Nb₅Se₄(100) on top of AlGaN₂(010) [wurtzite (10-10)] was studied in r2SCAN+rVV10, where its shortest interfacial contact distance equals 1.98 Å and its interface dipole Δ equals -0.169 eV.
Y₂O₄ in P3₁21, trigonal was studied in DD-r2SCANH with spin-orbit coupling, where its calculated band gap equals 6.9 eV.
Within r2SCAN+rVV10, potassium chloride (110) on top of actinium oxychloride (001), coincidence cell 2 is found to have a W_sep of 0.364 J m-2, a shortest interfacial contact distance of 3.13 Å and an interface dipole Δ of -1.14 eV.
Within r2SCAN+rVV10 with HSE06 band edges, tin monoxide (001) with a lithium bromide (100) overlayer is found to have a valence band offset of LiBr with respect to SnO of -2.75 eV and a conduction band offset of LiBr with respect to SnO of 3.14 eV.
P-3m1 SnS2(0001) on P21/c Ag2SiS3(10-1) was studied in r2SCAN+rVV10 with HSE06 band edges, where its valence band offset of SnS₂ with respect to Ag₂SiS₃ equals -1.02 eV and its conduction band offset of SnS₂ with respect to Ag₂SiS₃ equals -1.24 eV.
cubic perovskite-type potassium magnesium fluoride (110) covered by cerium(001) was studied in r2SCAN+rVV10 with HSE06 band edges, where its Schottky barrier Φn equals 2.03 eV.
Within r2SCANh, Rb2K2Ge9 in I4mm is found to have a net magnetization of 0.0 μB/atom.
barium stannate (100) with a potassium fluoride (100) overlayer was studied in r2SCAN+rVV10 with HSE06 band edges, where its valence band offset of KF with respect to BaSnO₃ equals -3.45 eV and its conduction band offset of KF with respect to BaSnO₃ equals 2.36 eV.